Simulation summary

r2SCAN meta-GGA gives tetragonal TlOs₂O₄(PO₄) (I4/mmm) an average volume per atom of 14.5 Å³ per atom.

r2SCAN meta-GGA gives tetragonal KPd₂As₂ (I4/mmm) an E_f of -0.48 eV/atom.

GGA-PBE predicts that orthorhombic Ti₄Fe₂Ge₃ (Amm2) has an E(lowest non-altermagnetic order) − E(lowest altermagnetic order) of -6.9 meV per magnetic atom, an average altermagnetic (AM) splitting of opposite-spin bands of 0.050 eV, a maximum altermagnetic spin splitting of 0.36 eV and a maximum spin polarization of the current over all directions of 17 %.

r²SCAN+U+rVV10 predicts that SrMn2O4 (Ama2) has a ρ_calc of 5.32 g/cm³ and an energy above the lowest-energy combination of other phases of 37 meV atom⁻¹.

r2SCAN meta-GGA predicts that Y5Mg3H6 (P4mm) has a magnetization M of 0.02 μ_B/atom.

r²SCAN+U gives orthorhombic Cs₂MnO₃ (Cmcm) an average volume per atom of 22.5 Å³ per atom.

HSE06 hybrid DFT gives cubic SiH₂F₂ (P4̄3m) a calculated Eg^dir of 7.62 eV.

r2SCAN meta-GGA gives CaP (P-62m) a magnetization M of 0.00 μ_B/atom.

GGA-PBE gives Ti2MoIr3Ga3 (P63/mmc) (no spin) a ρ_calc of 12.09 g/cm³, a cohesive energy (E_coh) of 5.74 eV/atom and a DOS at EF of 0.67 per eV per atom.

r2SCAN meta-GGA gives tetragonal BaBeF₄ (barium tetrafluoroberyllate) (I4₁/a) a r2SCAN-calculated ε_inf of 2.19.

r2SCAN meta-GGA predicts that orthorhombic CoAs₂ (cobalt diarsenide) (Fdd2) has an E_f of -0.27 eV/atom. Experimentally, CoAs2 (marcasite, Pnnm) has a formation enthalpy of -22 kcal/mol, or -0.318 eV/atom (298 K).

GGA-PBE predicts that hexagonal ZrRhB (P6̄2m) has a magnetization M of 0.00 μ_B/atom.

GGA-PBE gives AlCrSbO6 (P-31c) a ρ_calc of 5.42 g/cm³, a cohesive energy (E_coh) of 5.06 eV/atom and a DOS at EF of 0.31 per eV per atom.

r2SCAN meta-GGA predicts that monoclinic CuPaO₃ (C2/m) has a calculated Eg^dir of 1.91 eV.

HSE06 hybrid DFT predicts that tetragonal K₂CdGeO₄ (I4̄) has a calculated band-gap energy of 4.04 eV.

HSE06 hybrid DFT gives K2Lu5Au3O10 (R-3m) a calculated Eg^dir of 3.59 eV.

GGA-PBE gives rhombohedral Li₂GeTeO₆ (R3) an average volume per atom of 9.8 Å³ per atom.

r2SCAN meta-GGA gives tetragonal NbMn₂Co₄Ge (P4/mmm) an E_f of -0.23 eV/atom.

r²SCAN+rVV10 gives orthorhombic Na₄Ba₃Bi₄ (Immm) a ρ_calc of 5.90 g/cm³, an energy above the lowest-energy combination of other phases of 4 meV atom⁻¹, a cohesive energy (E_coh) of 2.81 eV/atom and a DOS at EF of 0.14 per eV per atom.

HSEsol gives CsTlWO4 (P3m1) a calculated band-gap energy of 4.55 eV.

HSE06 hybrid DFT predicts that monoclinic Li₃NbO₄ (lithium orthoniobate) (P2/c) has a calculated band-gap energy of 5.58 eV.

r2SCAN meta-GGA gives tetragonal EuNbO₂N (P4/mmm) a magnetization M of 0.00 μ_B/atom.

r2SCAN meta-GGA predicts that La3Mn2Si2H4 (I4/mmm) has a max. atomic moment of 3.64 Bohr magnetons, a saturation magnetic polarisation Js of 0.00 T, a magnitude of the spin polarisation of the Fermi-level density of states of 0.0 % and an energy gain of the FM state over the most stable alternative spin configuration of -249 meV per magnetic atom.

HSE06 hybrid DFT predicts that tetragonal NaBeBP₂ (I4̄m2) has a calculated band-gap energy of 0.97 eV.